Simulation summary

Q: What does DFT-PBEsol give for a Si5CGe4(100) slab (space group Imm2) (5.6-Å-thick slab)?
A: The mean nearest-neighbour (NN) spacing is 2.183 Å, the extent of the slab's atomic coordinates along the surface normal is 4.675 Å and the shortest interatomic distance d_min is 1.792 Å.

Q: What does DFT-PBEsol give for the (11-20) surface of Ti2CS (space group P63/mmc) (4.7 Å film)?
A: The mean nearest-neighbour (NN) spacing is 2.147 Å, the extent of the slab's atomic coordinates along the surface normal is 3.820 Å and the shortest interatomic distance d_min is 2.026 Å.

Task: estimate the DFT-PBEsol result for a Pt2InAs(100) slab (space group Pmn2_1) (7.4-Å-thick slab).
Answer: mean nearest-neighbour (NN) spacing 2.514 Å, extent of the slab's atomic coordinates along the surface normal 6.004 Å and shortest interatomic distance d_min 2.438 Å

Q: What does PBE+D3(BJ) give for a two-dimensional structure of MgPb3I8 (space group P2/m) (1 ML)?
A: The mean nearest-neighbour (NN) spacing is 3.108 Å, the thickness between the outermost atoms is 3.917 Å, the unit-cell edge length a is 4.407 Å and the cell length b is 15.59 Å.